Simulation summary

r2SCAN+rVV10//rev-vdW-DF2 run on CO2* → CO* + O* on Ru(0001) precovered with 9.8 O/nm², cell cross-section 1.02 nm^2 (remark: the same calculation in rev-vdW-DF2 missed its lab check on clean surfaces' barriers) finished: forward barrier Ea,fwd, referenced to the adsorbed reactant = 0.80 eV, reverse reaction barrier with respect to separately adsorbed products = 1.42 eV, energy of the activated complex relative to the reactant in the gas phase = 0.52 eV